Simulation summary

At the DFT (r2SCAN) level, one additional B atom incorporated in an amorphous TiSi matrix (mean over cells) (remark: not checked against measurements; the chain of hops may not join up in DFT; a learned potential made the glass) shows a quantum zero-point correction to the diffusion activation energy of -0.02 eV.
At the DFT (r2SCAN) level, one additional N atom incorporated in an amorphous Ta50Si20N30 matrix (mean over cells) (remark: not checked against measurements; the glass itself settled at a site, which makes this unsure; exchange with the host's own atoms wasn't searched, and may be easier; a learned potential made the glass) shows a quantum zero-point correction to the diffusion activation energy of -0.03 eV.